Q: What does r2SCAN ΔSCF give for a Zn atom (neighbours O at 1.93, 1.98, 2.07 and 2.14 Å; nearest metal Ga at 3.06 Å; 2.06 Å from the defect) at an O vacancy (charge +2; the missing O was bonded to 1 Ga and 3 Zn; nearest metals Zn at 2.1 Å, Zn at 2.1 Å, Ga at 2.1 Å, Zn at 2.3 Å and Ga at 3.1 Å) in amorphous InGaZnO4 (remark: not checked against measurements; a learned potential made the glass; without the cell's charged background, about 0.2 eV higher per unit of positive charge)?
A: The EB(Zn 2p) − ⟨EB(Zn 2p, defect-free film)⟩ is 0.87 eV.